First-principles data

Formula & Case & Functional & Remark & Result \\
\hline
Co at the coincidence interface of Mo(110) with Ru(0001) & substituting on the most open Mo site, one solute atom per 1.05 nm², matched at 15:16 surface cells, rotated by 24.7°, Ru strained by 3% and 0.9% & r²SCAN & not checked against measurements; an idealized interface, with no sites tried inside the Ru & segregation energy from substitutional solution in bulk molybdenum (negative when the solute is bound) -0.29 eV \\
Ar at the Σ9 (114)[1-10] symmetric tilt grain boundary in bcc Mo & substituting for Mo 2.1 Å from the boundary plane, one solute atom per 0.84 nm² & r²SCAN & this method missed its lab check & segregation energy from substitutional solution in bulk molybdenum (negative when the solute is bound) -2.30 eV \\
Hf impurity at the Mo(110)/bcc-Ta(110) coincidence-site-lattice interface & one impurity atom per 0.63 nm², near-coincidence match of 9:8 surface cells, in-plane rotation 19.5°, misfit accommodated by straining the tantalum 1.1% and 1.1% & GGA-PBEsol & not checked against measurements; an idealized interface, with no sites tried inside the Ta; an atom of the conductor has entered the other material & ΔE$_{seg}$ for the most stable segregation site, bulk Mo substitutional reference (negative = attractive) 0.13 eV \\
Ag at the coincidence interface of Mo(110) with β-Si3N4(0001) & substituting on the most open Mo site, one solute atom per 1.05 nm², matched at 15:2 surface cells, rotated by 19.5°, Si3N4 strained by 3.6% and 1.5% & r²SCAN & not checked against measurements; an idealized interface, with no sites tried inside the Si3N4 & segregation energy from substitutional solution in bulk molybdenum (negative when the solute is bound) -1.33 eV \\
Pd at the coincidence interface of Mo(110) with Ta-terminated WC-type TaN(0001) & one solute atom per 1.05 nm², matched at 15:14 surface cells, rotated by 0.4°, TaN strained by 1.4% and -0.7% & GGA-PBEsol & not checked against measurements; an idealized interface, with no sites tried inside the TaN & ΔE$_{seg}$ for the most stable segregation site, bulk Mo substitutional reference (negative = attractive) -0.71 eV \\
interfacial Mn in the Mo(110)/N-TiN(111) coincidence interface (N-terminated TiN) & areal solute density 1/0.98 nm⁻², commensurate 14:13 surface cells, θ = 0.8°, ε(TiN) = 0.2%, -2.7% & r²SCAN & not checked against measurements; an idealized interface, with no sites tried inside the TiN & ΔE$_{seg}$ for the most stable segregation site, bulk Mo substitutional reference (negative = attractive) -0.33 eV \\
Zr at the Mo(110)/Si-terminated 3C-SiC(111) coincidence interface & solute on the most compressed Mo site, one per 0.84 nm², 6:5 cell match, 19.5° rotation, SiC strain 2.3% and 0.2% & r²SCAN & not checked against measurements; an idealized interface, with no sites tried inside the SiC & segregation energy from substitutional solution in bulk molybdenum (negative when the solute is bound) 0.15 eV \\
Ta at the Mo(110)/Ti(0001) coincidence interface & one impurity atom per 1.05 nm², near-coincidence match of 15:14 surface cells, in-plane rotation 0.4°, misfit accommodated by straining the titanium 1.4% and -0.6% & RPBE & not checked against measurements; an idealized interface, with no sites tried inside the Ti; the partner has distorted & ΔE$_{seg}$ for the most stable segregation site, bulk Mo substitutional reference (negative = attractive) 0.11 eV \\